| Formula | Symmetry | Functional | Result |
|---|---|---|---|
| Cs3B6H12S4Br | P6_3mc | DFT (r2SCAN) | Pugh's ratio B/G 1.57; P-wave velocity V_P 2.99 km s⁻¹; shear sound velocity 1.75 km s⁻¹; average sound velocity 1.94 km s⁻¹; Debye characteristic temperature 229 K; theoretical minimum κ_L 0.57 W/mK |
| NiCrSe4 | P2/m | r2SCAN+rVV10 | density of states at the Fermi level 0.39 per eV per atom |
| Y6AgTe5 | C2/m | r2SCAN+rVV10 | density of states at the Fermi level with spin-orbit coupling 0.36 per eV per atom |
| LaPtCuAl2 | P4/nmm | DFT (r2SCAN) | L* 80; a* coordinate in CIELAB color space 4; color parameter b* 8; colour coordinate C* (CIELAB) 9 |